With r²SCAN, we obtain for B at an interstitial site (Bᵢ) in silicon-I (charge state -1) (remark: such values missed their lab check; one k-point can split like atoms by about 0.3 eV; the frozen core may make Si's shifts 10 to 20% too large) an initial-state shift in Si 2p core-electron binding energy (ΔCEBE) from its perfect-crystal value, for a single atom 1.0 Å from the defect center of -0.31 eV, an initial-state Si 2p core-level binding-energy shift relative to the perfect crystal (single atom 2.1 Å from the defect center, lower value of the 2 inequivalent sites at that distance) of -0.17 eV, an initial-state Si 2p core-level binding energy shift relative to the pristine crystal for an atom 2.1 Å from the defect center (higher value of 2 inequivalent site types at that distance) of -0.04 eV, an initial-state Si 2p core-level binding-energy shift relative to the perfect crystal (single atom 2.8 Å from the defect center, lower value of the 2 inequivalent sites at that distance) of -0.62 eV, an initial-state Si 2p core-level binding energy shift relative to the pristine crystal for an atom 2.8 Å from the defect center (higher value of 2 inequivalent site types at that distance) of -0.43 eV and an initial-state Si 2p core-level binding-energy shift relative to the perfect crystal (single atom 3.2 Å from the defect center, lower value of the 2 inequivalent sites at that distance) of -0.11 eV.